corundum (aluminum oxide), yttrium–zinc complex ($\mathrm{Y_{Al}}$–$\mathrm{Zn_{Al}}$), charge +2, spin 3/2, about C1 symmetry, nucleus: O with 3 Al at 1.87 to 2.01 Å, 4.75 Å from the atom with the most spin / PBEsol on HSE06 geometries (remark: the ground state is unsure) / isotropic ¹⁷O hyperfine coupling a: -7.07 MHz / axial ¹⁷O hyperfine coupling b (A∥ = a + 2b): -24.7 MHz / quadrupole coupling eQVzz/h of ¹⁷O: -7.09 MHz / net spin on the atom (in its Voronoi cell): 0.469 electrons
monoclinic hafnia (space group P2$_1$/c, No. 14), carbon–tantalum complex ($\mathrm{C_{O}}$–$\mathrm{Ta_{Hf}}$), charge 0, spin 1/2, on the O site with 4 Hf at a mean 2.20 Å, about C1 symmetry, nucleus: O with 3 Hf at 2.13 to 2.29 Å and 1 Ta at 2.26 Å, 2.62 Å from the atom with the most spin / HSE (remark: this charge is never the stable one) / isotropic ¹⁷O hyperfine coupling a: -15.7 MHz / axial ¹⁷O hyperfine coupling b (A∥ = a + 2b): -4.65 MHz / quadrupole coupling eQVzz/h of ¹⁷O: -1.56 MHz / field-gradient asymmetry η: 0.51 / net spin on the atom (in its Voronoi cell): 0.029 electrons / net s spin on the atom (in its PAW sphere): 0.002 electrons
β-gallium(III) oxide (space group C2/m, No. 12), iron–sulfur complex ($\mathrm{Fe_{Ga}}$–$\mathrm{S_{O}}$), charge +2, spin 5/2, on the O site with 3 Ga at a mean 1.91 Å and the Ga site with 6 O at a mean 2.00 Å, about C1 symmetry, nucleus: O with 3 Ga at 1.89 to 2.07 Å and 1 Fe at 2.10 Å, 2.1 Å from the atom with the most spin / r²SCAN on HSE06 geometries (remark: in a test radical the isotropic part was over 25% off the all-electron value) / isotropic ¹⁷O hyperfine coupling a: -10.6 MHz / axial ¹⁷O hyperfine coupling b (A∥ = a + 2b): -2.34 MHz
monoclinic ZrO2 (space group P21/c), Ca on Zr's site next to Cl on O's site, charge -2, spin 1/2, on the O site with 3 Zr at a mean 2.09 Å, about C1 symmetry, nucleus: O with 4 Zr at 2.13 to 2.23 Å, 2.16 Å from the atom with the most spin / HSE / isotropic ¹⁷O hyperfine coupling a: 0.30 MHz / axial ¹⁷O hyperfine coupling b (A∥ = a + 2b): -2.82 MHz / quadrupole coupling eQVzz/h of ¹⁷O: -1.01 MHz / field-gradient asymmetry η: 0.73 / net spin on the atom (in its Voronoi cell): 0.038 electrons / net p spin on the atom (in its PAW sphere): 0.003 electrons